Calculated properties

compound & space group & functional & remark & result \\
\hline
ZnScAlSnN4 & Pm & PET-OMat-S (machine-learned potential) & - & G$_{VRH}$ 63.71 GPa; E$_{Hill}$ 166.1 GPa; largest normal-mode wavenumber at the simulation cell's Brillouin-zone center 668.5 1/cm; ZnSc$_{2}$SnN$_{4}$–ZnAl$_{2}$SnN$_{4}$ mixing energy (Pm endmembers as reference) 17.21 meV per atom; Poisson's ratio ν$_{H}$ in the Hill approximation 0.304; polycrystalline P-wave velocity 6.786 km s⁻¹ \\
Pb1 Pd4 Sn1 & Pmn2$_{1}$ & PET-MAD-S 1.6 (machine-learned potential) & - & G$_{VRH}$ 21.93 GPa; E$_{Hill}$ 61.67 GPa; largest normal-mode wavenumber at the simulation cell's Brillouin-zone center 177.7 1/cm; Pd$_{2}$Sn–Pd$_{2}$Pb mixing energy (Pnma endmembers as reference) 8.059 meV per atom; Poisson's ratio ν$_{H}$ in the Hill approximation 0.406; polycrystalline P-wave velocity 3.413 km s⁻¹ \\
La2 Ni1 Pd7 Pt2 & C2/m & MACE-MPA-0 (machine-learned potential) & - & G$_{VRH}$ 49.12 GPa; E$_{Hill}$ 130.6 GPa; largest normal-mode wavenumber at the simulation cell's Brillouin-zone center 228.3 1/cm; LaPtPd$_{4}$–LaPtNi$_{4}$ mixing energy (Cmmm endmembers as reference) -2.480 meV per atom; Poisson's ratio ν$_{H}$ in the Hill approximation 0.330; polycrystalline P-wave velocity 4.205 km s⁻¹ \\
As2 Hg1 & P$\bar{3}$m1 & PBEsol & - & G$_{VRH}$ 17.57 GPa; E$_{Hill}$ 46.09 GPa; single-crystal elastic constant C11 86.82 GPa; single-crystal elastic constant C12 20.06 GPa; single-crystal elastic constant C13 32.89 GPa; single-crystal elastic constant C33 40.93 GPa \\
Ag1 Al1 Sc1 & P$\bar{6}$2c & PET-OMAD-S (machine-learned potential) & doubtful & G$_{VRH}$ 36.67 GPa; E$_{Hill}$ 96.64 GPa; single-crystal elastic constant C11 153.4 GPa; single-crystal elastic constant C12 53.13 GPa; single-crystal elastic constant C13 81.59 GPa; single-crystal elastic constant C33 85.49 GPa \\
Ag2 Li1 Pt9 & P$\bar{3}$m1 & MACE-MPA-0 (machine-learned potential) & - & G$_{VRH}$ 62.56 GPa; E$_{Hill}$ 168.4 GPa; largest normal-mode wavenumber at the simulation cell's Brillouin-zone center 326.4 1/cm; Pt$_{3}$Ag–Pt$_{3}$Li mixing energy (Pm$\bar{3}$m endmembers as reference) 12.67 meV per atom; Poisson's ratio ν$_{H}$ in the Hill approximation 0.346; polycrystalline P-wave velocity 3.872 km s⁻¹ \\
Be4 Fe1 Ru3 Si4 & Imm2 & SevenNet-0 (machine-learned potential) & - & G$_{VRH}$ 58.17 GPa; E$_{Hill}$ 157.2 GPa; largest normal-mode wavenumber at the simulation cell's Brillouin-zone center 427.8 1/cm; BeRuSi–BeFeSi mixing energy (I4mm endmembers as reference) 36.22 meV per atom; Poisson's ratio ν$_{H}$ in the Hill approximation 0.352; polycrystalline P-wave velocity 6.351 km s⁻¹ \\
Co4 Cu1 Pt5 & Cm & PET-OMat-S (machine-learned potential) & - & G$_{VRH}$ 65.21 GPa; E$_{Hill}$ 176.6 GPa; largest normal-mode wavenumber at the simulation cell's Brillouin-zone center 262.3 1/cm; Poisson's ratio ν$_{H}$ in the Hill approximation 0.354; polycrystalline P-wave velocity 4.312 km s⁻¹; polycrystalline transverse sound velocity 2.049 km s⁻¹ \\
chalcopyrite ZnSiP2 & I-42d & PET-OMAD-S (machine-learned potential) & - & G$_{VRH}$ 52.83 GPa; E$_{Hill}$ 132.5 GPa; single-crystal elastic constant C11 138.6 GPa; single-crystal elastic constant C12 64.80 GPa; single-crystal elastic constant C13 66.42 GPa; single-crystal elastic constant C33 134.6 GPa \\
Zr5Rh4Cu & P4/mmm & PET-OMAD-S (machine-learned potential) & - & G$_{VRH}$ 28.00 GPa; E$_{Hill}$ 79.17 GPa; single-crystal elastic constant C11 175.0 GPa; single-crystal elastic constant C12 153.8 GPa; single-crystal elastic constant C13 135.3 GPa; single-crystal elastic constant C33 182.4 GPa \\
Ag4 S2 Si1 Sn1 Te4 & Cm & PET-OMAD-S (machine-learned potential) & - & G$_{VRH}$ 11.39 GPa; E$_{Hill}$ 31.45 GPa; largest normal-mode wavenumber at the simulation cell's Brillouin-zone center 419.3 1/cm; Ag$_{2}$SnSTe$_{2}$–Ag$_{2}$SiSTe$_{2}$ mixing energy (Cmc21 endmembers as reference) -4.429 meV per atom; Poisson's ratio ν$_{H}$ in the Hill approximation 0.380; polycrystalline P-wave velocity 3.182 km s⁻¹ \\
Cu4 Mo1 Ni3 & Pmm2 & PET-OMat-S (machine-learned potential) & - & G$_{VRH}$ 58.74 GPa; E$_{Hill}$ 158.3 GPa; largest normal-mode wavenumber at the simulation cell's Brillouin-zone center 296.1 1/cm; Poisson's ratio ν$_{H}$ in the Hill approximation 0.347; polycrystalline P-wave velocity 5.253 km s⁻¹; polycrystalline transverse sound velocity 2.540 km s⁻¹ \\
BaGaAlTe4 & P4/nbm & PET-OMat-S (machine-learned potential) & - & G$_{VRH}$ 11.74 GPa; E$_{Hill}$ 29.19 GPa; single-crystal elastic constant C11 29.02 GPa; single-crystal elastic constant C12 12.25 GPa; single-crystal elastic constant C13 10.60 GPa; single-crystal elastic constant C33 49.06 GPa \\
Hf2Ti2N3 & C2/m & SevenNet-0 (machine-learned potential) & - & G$_{VRH}$ 93.47 GPa; E$_{Hill}$ 246.4 GPa; Poisson's ratio ν$_{H}$ in the Hill approximation 0.318; polycrystalline P-wave velocity 6.032 km s⁻¹; polycrystalline transverse sound velocity 3.115 km s⁻¹; elastic Debye temperature θ$_{D}$ 451.2 K \\
In2GaP3 & Cm & PBEsol & - & G$_{VRH}$ 36.32 GPa; E$_{Hill}$ 93.09 GPa; Poisson's ratio ν$_{H}$ in the Hill approximation 0.282; empirical-model Hv 5.484 GPa \\
Ca1 N3 Ti2 & Immm & PET-MAD-S 1.6 (machine-learned potential) & - & G$_{VRH}$ 93.56 GPa; E$_{Hill}$ 234.9 GPa; Poisson's ratio ν$_{H}$ in the Hill approximation 0.255; polycrystalline P-wave velocity 8.258 km s⁻¹; polycrystalline transverse sound velocity 4.734 km s⁻¹; elastic Debye temperature θ$_{D}$ 688.0 K \\